First-principles data

Cd3Zn4Se7 in R3 was studied in r2SCAN+rVV10, where its conduction-band effective mass equals 0.11 m0.
CsSiS3 in P-1 was studied in HSE06 (remark: doubtful: the cell's symmetry or starting geometry may have kept it from a lower structure), where its calculated minimum direct energy gap equals 3.498 eV.
wolframite-type MgWO₄ in P2/c (sheared by +3.38% between the [100] and [010] axes) was studied in PET-OMat-S+D3(BJ) (machine-learned potential), where its energy difference ΔE with respect to the unstrained lattice equals 2.585 meV atom⁻¹ and its shearing stress equals 2.201 GPa.
Within BLYP, PtRh in R3̄m is found to have a volume of 16 A^3/atom.